ThGeO4 (I41/amd), at 300 K
functional: r2SCAN meta-GGA
50% thermal conductivity accumulation frequency: 58 1/cm
90% thermal conductivity accumulation frequency: 156 1/cm

orthorhombic Ta2O5 (tantala) (Pmmn, No. 59), at T = 600 K
functional: r2SCAN meta-GGA
50% thermal conductivity accumulation frequency: 98 1/cm
90% thermal conductivity accumulation frequency: 376 1/cm

Ca2GaRhO5 (Cmc21), at 300 K
functional: r2SCAN meta-GGA
50% thermal conductivity accumulation frequency: 88 1/cm
90% thermal conductivity accumulation frequency: 237 1/cm

La3CuSiSe7 (P63), at 600 K
functional: r²SCAN+rVV10
50% thermal conductivity accumulation frequency: 34 1/cm
90% thermal conductivity accumulation frequency: 80 1/cm